formula; symmetry; method; density of states within about 0.2 eV of the Fermi energy [states/eV per atom]
W₄Ag; I4/mmm; BEEF-vdW; 0.937